{"compound": "Na3S2O", "space_group": "P3", "method": "PBE+D3(BJ)", "remark": "doubtful: it includes the strain energy of another functional's geometry", "mixing enthalpy with respect to P-62m NaO and P-62m NaS [meV/atom]": -36.74}